compound	system	theory	remark	domain-wall motion barrier without the defect, for the same wall area [eV]
Y in place of Hf at the 180° domain wall on (010) in polar orthorhombic (Pca21) HfO2	with the tetragonal pattern reversed and the polar layers in register, which is locally Pbca, at -2% biaxial strain across the polar axis, charge -1, defect at (0, 0, 0) of the non-polar parent's cell, one defect per 52 Å² of wall, wall moving with oxygen crossing the cation plane	r²SCAN+rVV10	not checked against measurements	0.739
vacant O site at the 180° domain wall lying in the (010) plane of the polar o-phase (Pca2₁) of HfO2	with the tetragonal pattern kept and the polar layers in register, at -2% biaxial strain across the polar axis, charge +2, defect at (0.25, 0.75, 0.25) of the non-polar parent's cell, 3-fold O site, one defect per 52 Å² of wall, wall moving with oxygen staying in its cation tetrahedron	HSE06 on r²SCAN+rVV10 geometries	not checked against measurements	0.136